* In atom at the [1-100]-axis symmetric tilt grain boundary on the (11-21) plane of hcp Ru, Γ = 1/0.84 atoms/nm²: DFT-r2SCAN (remark: only its sign was checked against measurements; the host has moments that may be an artifact) free-surface minus interface segregation energy per solute atom (Rice-Wang, negative = embrittling), with the solute at its as-cleaved surface site -1.89 eV, segregation-induced change in ideal work of fracture per unit area, solute staying at its as-cleaved site -0.36 J/m²
* interstitial N at the metastable form of the coincidence interface of Al-terminated θ-CuAl2(001) with Ta-terminated WC-type TaN(0001), one solute atom per 1.08 nm², matched at 3:15 surface cells, rotated by 15°, TaN strained by 0.1% and -3.7%: RPBE (remark: the same calculation in r2SCAN missed its lab check; an idealized interface, with no sites tried inside the TaN; the clean interface may be only metastable; it's nearly two separate defects in one place; may depend strongly on the coverage; the conductor would break within itself first; the fracture surfaces are metastable) Rice-Wang strengthening energy per solute atom (positive = strengthening, negative = embrittling), solute remaining on the TaN surface -0.88 eV